DFT results

With r²SCAN, we obtain for L10 MnPd (space group P4/mmm) a heat of formation of -0.55 eV/atom.

With r²SCAN, we obtain for Cs3BS3 (space group P21/c, #14) a heat of formation of -1.25 eV/atom.

Calculations on RuCa4O6 (space group R-3c, #167) with r²SCAN yield a heat of formation of -2.68 eV/atom.

With HSE06, we obtain for AuY5Te4 (space group I4/m, #87) a heat of formation of -1.41 eV/atom.

With r2SCAN+rVV10, we obtain for AuSiP (space group R3m) a heat of formation of -0.21 eV/atom.

Calculations on LiCd2GaS4 (space group I-42m) with r²SCAN yield a heat of formation of -1.00 eV/atom.

With r²SCAN, we obtain for CrZnO4 (space group Cmcm, #63) a heat of formation of -1.77 eV/atom.

With PBEsol, we obtain for La2ON (space group R-3m, #166) a heat of formation of -2.24 eV/atom.